First-principles data

HSE06+D3 predicts that HgCd3Cl4F4 (P-3m1) has a cell volume per atom of 18.8 A^3/atom.

r2SCAN+rVV10 predicts that layered alpha-lithium aluminate has a ΔEf of -3.01 eV per atom. In the lab, LiAlO2 (phase not stated) shows a formation enthalpy of -1189.6 kJ/mol (298 K).

r2SCAN meta-GGA gives ZnGeI4 (Cmcm) a rigidity modulus of 11 GPa and an elastic modulus (E) of 27 GPa.

r2SCAN meta-GGA gives the (10-11) face of TaNb3O6 (R-3) a non-dissociative CH4 adsorption energy with the r2SCAN functional of -0.23 eV.

r2SCAN meta-GGA gives AgCdAsS3 (P4322) a net magnetic moment μ of 0.00 μB/atom.

rev-vdW-DF2 gives PdPt2RhSe4I2F2 (Pm) a decomposition energy ΔEd (compound minus competing phases) of 68 meV atom⁻¹ and a Fermi-level density of states of 0.24 per eV per atom.

the study of adsorption in HSE06+D4 (starting from r2SCAN's structures) predicts that the (0001) face of Hf4AsTe7 (P3m1) has a COOH adsorption energy (HSE06+D4) of -0.83 eV, a HCOO adsorption energy (HSE06+D4) of -0.51 eV and a COOH adsorption energy minus HCOO adsorption energy using HSE06 with Grimme's D4 dispersion correction of -0.32 eV.

r2SCAN meta-GGA predicts that Fe2Al3Si (Fd-3m) has a max. atomic moment of 1.27 Bohr magnetons, a μ_0M_s of 0.00 T, a magnitude of the spin polarisation of the Fermi-level density of states of 0.00 % and an E(lowest non-FM order) − E(FM) of -39 meV per magnetic atom.

HSE06 hybrid DFT gives CaAg2SnO4 (C2/c) a computed Eg of 2.34 eV.

PET-MAD corrected by r2SCAN, by classical dynamics predicts that Ba11PbBi8Te4O36 (P1) (element: O, temperature: 1200, vacancies: 2) (remark: an upper limit) has a log10 of the O tracer diffusion coefficient (or its upper bound) at 1200 K with 2% O vacancies, from MD with a DFT-corrected potential of -7.13 cm²/s and a log O-ion conductivity (or upper bound) at 1200 K with 2% O vacancies of -1.81 log₁₀ of S/cm.

r2SCAN+rVV10 predicts that Cs2Y10Ta2O21 (P21/m) has a cell volume per atom of 14.6 A^3/atom.

r2SCAN+rVV10 gives Li2BaBi4O12 (R-3) a ΔEf of -1.43 eV per atom.